{"compound": "vacant Al site on the Al–Zr-terminated (10-11) surface of the P6/mmm phase of Zr4Al3", "system": "lowest-energy displacement pattern found for the top atoms in the termination's own unit cell", "method": "DFT (PBEsol)", "remark": "not checked against measurements", "effective formation energy (against the bulk, stoichiometric crystal at 300 °C) [eV]": 1.03}
{"compound": "N2H4 on NH2/NH-covered amorphous Si3N4 (4.3 and 4.3 per nm², respectively)", "system": "molecular adsorbate, areal density 0.86 nm⁻²", "method": "r²SCAN+rVV10", "remark": "one small patch, and a learned potential made the glass; the surface is metastable, as it has a lower form", "deformation energy of the surface [eV]": 0.65, "deformation energy of the adsorbate [eV]": 0.02, "interaction energy of the deformed adsorbate and surface [eV]": -1.56, "nonlocal dispersion term of the adsorption energy [eV]": -0.23, "zero-point energy change on adsorption [eV]": 0.11, "highest harmonic wavenumber of the adsorbate [cm-1]": 3514}